First-principles data

Within r²SCAN, orthorhombic SrYCuSe3 (space group No. 63) is found to have a calculated bandgap energy of 1.37 eV.
Within HSE06, tetragonal HfNbO4 (space group No. 119) (at 12 gigapascals) is found to have a calculated bandgap energy of 0.00 eV.
Within LDA, hexagonal IrAgZn4Si2 (space group No. 187) is found to have a calculated bandgap energy of 0.00 eV.
TiCr2 (space group Fd-3m) (+0.5% uniaxial strain along [111]) was studied in HSE06, where its calculated bandgap energy equals 0.00 eV.
NbRhSn half-Heusler (uniaxial [111] strain of +1.5%, laterally clamped) was studied in WC, where its calculated bandgap energy equals 0.62 eV.
Within vdW-DF3-opt2, trigonal AuNiSb2 (space group No. 164) is found to have a calculated bandgap energy of 0.00 eV.
Within HSEsol, tetragonal Ca2AgGa (space group No. 123) is found to have a calculated bandgap energy of 0.00 eV.
GaAlBiSb (space group Cc) (+3% shear strain between [001] and [010]) was studied in HISS, where its calculated bandgap energy equals 0.80 eV.
Nb3VS10 (space group Pm) was studied in HLE17, where its calculated bandgap energy equals 0.37 eV.
Within r2SCAN+rVV10, triclinic Ca2Si3GeO10 (space group No. 2) is found to have a calculated bandgap energy of 5.13 eV.
Within HSE06, KRbI2O6 (space group Pm) is found to have a calculated bandgap energy of 3.70 eV.
Within PBEsol+DMFT, tetragonal VTiCN (space group No. 109) is found to have a calculated bandgap energy of 0.00 eV.